According to r2SCAN+rVV10, the (1-21) surface of Hg8Bi in P-1 has a WF of 4.27 eV.

At the derived from AMSET without the carriers' screening of phonons (r2SCAN's bands fitted to HSE06's, with spin-orbit coupling), and from the phonons' Boltzmann equation (r2SCAN+rVV10) level, Mg2CdSe3 in Cmc21, no. 36 (temperature: 300) shows a maximum p-type thermoelectric figure of merit at 900 K (κ_L scaled from 300 K) of 0.309.